Na1 O14 Sb2 Sm3 Ti2 (C2/m) by r2SCAN meta-GGA => m_e* at 14° from the (100) plane normal 1.8 m0, m_e*[010] 2.1 m0, electron effective mass along a direction 14° from [001] 2.9 m0
La1 Ni9 Y2 (R3̄m) by r2SCAN meta-GGA => elastic modulus c11 210 GPa, elastic modulus c12 107 GPa, elastic modulus c13 90.8 GPa, elastic modulus c33 232 GPa, elastic modulus c44 52.9 GPa, elastic modulus c14 8.9 GPa
Sr3EuCl8 (I4/mmm) by r²SCAN+rVV10 => average Bader charge of Sr 1.65 e, average Bader charge of Eu 1.61 e, average Bader charge of Cl -0.82 e
TiNi5Zn2 (I4/mmm) by r2SCAN meta-GGA => modulus of the zinc nuclear quadrupole coupling e²Qq/h 5.46 MHz, highest zero-field quadrupole resonance frequency of the Zn nuclei 1.64 MHz
Ge5 Pt2 (C2/c) by r2SCAN meta-GGA => occupation n_5d per Pt atom 8.8, occupied Pt 5d band centre relative to E_F -4.40 eV, occupation n_4s per Ge atom 1.5, occupied Ge 4s band centre relative to E_F -8.44 eV, occupation n_4p per Ge atom 2.5, occupied Ge 4p band centre relative to E_F -4.14 eV
SrAlPuO6 (P-31c) by r²SCAN+U => μ_Pu 1.28 Bohr magnetons, μ_O -0.08 Bohr magnetons
Al7 Au2 Mg3 (R3̄m) by r2SCAN meta-GGA => N_5d(E_F) of Au in states/(eV·Au atom) 0.067, N_3p(E_F) of Al in states/(eV·Al atom) 0.26
As3 Ti5 (Pnma) by r2SCAN meta-GGA => occupation n_3d per Ti atom 3.0, occupied Ti 3d band centre relative to E_F -1.97 eV, occupation n_4s per As atom 1.5, occupied As 4s band centre relative to E_F -12.19 eV, occupation n_4p per As atom 3.9, occupied As 4p band centre relative to E_F -4.33 eV
Ge2 In3 Ir1 La3 (P6̄2m) by r2SCAN meta-GGA => occupation n_5d per La atom 2.2, occupied La 5d band centre relative to E_F -2.47 eV, occupation n_4f per La atom 0.2, occupied La 4f band centre relative to E_F -1.91 eV, occupation n_5d per Ir atom 8.0, occupied Ir 5d band centre relative to E_F -2.63 eV
K4 Pu1 Se8 Y3 (R3̄m) by r²SCAN+rVV10 => average Bader charge of K 0.80 e, average Bader charge of Y 1.98 e, average Bader charge of Pu 1.74 e, average Bader charge of Se -1.36 e
KTaV2O8 (Pnma) by r2SCAN meta-GGA => average Bader volume per K atom 20.9 Å^3, average Bader volume per Ta atom 9.0 Å^3, average Bader volume per V atom 7.6 Å^3, average Bader volume per O atom 16.7 Å^3
BaCu3 (P63/mmc) by r2SCAN meta-GGA => average Bader charge of Ba 1.16 e, average Bader charge of Cu -0.39 e